r²SCAN+rVV10//rev-vdW-DF2 gives CO-covered W(110) (A = 1.14 nm²) an average adsorption energy per adsorbate at a coverage of 0.9 nm⁻² (negative if bound) of -2.33 eV, an average adsorption energy per adsorbate at a coverage of 3.5 nm⁻² (negative if bound) of -2.35 eV, an average adsorption energy per adsorbate at a coverage of 5.3 nm⁻² (negative if bound) of -2.24 eV, an average adsorption energy per adsorbate at a coverage of 7.0 nm⁻² (negative if bound) of -2.20 eV, an average adsorption energy per adsorbate at a coverage of 8.8 nm⁻² (negative if bound) of -2.14 eV and an average adsorption energy per adsorbate at a coverage of 10.5 nm⁻² (negative if bound) of -2.13 eV.

HSE06 predicts that wurtzite Al0.75Sc0.25N with Ca on 18.8% of the cation sites and compensating vacancies on 6.25% of the N sites (single-domain, fully relaxed Al27Sc12Ca9N45 supercell, one special quasi-random structure) (remark: the same calculation in r2SCAN+rVV10 missed its lab check) has a piezoelectric coefficient d33 of 37.4 pm/V, a piezoelectric coefficient d31 of -14.1 pm/V, a piezoelectric coefficient d15 of -2.5 pm/V and a piezoelectric strain coefficient d33,f of a laterally clamped film, along c of 17.78 pm/V.

rev-vdW-DF2 gives a single Mo_Si defect 5.3 Å beneath the Si-terminated ZrSi2(021) surface (axes c < a < b, Mo relaxes off the site) (remark: this method missed its lab check on pure metals) a formation energy of substitutional Mo on the Si site (referenced to the elemental solids) of 2.78 eV.

r²SCAN+rVV10 predicts that the reaction Ge-S + HF → Ge-F + H-S of one molecule with one Ge-S bond in amorphous phase of GeS2 (transition state for attack on a representative 2.26 Å Ge–S bond, attacked Ge coordinated by 4 S, leaving S by 2 Ge at 82° to that bond) (remark: a learned potential made the glass) has a ν_imag (rest of the glass frozen) of 609 cm^-1, a r(Ge_attacked–S_leaving) of 2.45 angstrom, a Ge–F_mol distance at the attacked Ge of 2.10 angstrom, a F(molecule)–H(transferred) distance of 1.39 angstrom and a r(leaving S···transferred H) of 1.47 angstrom.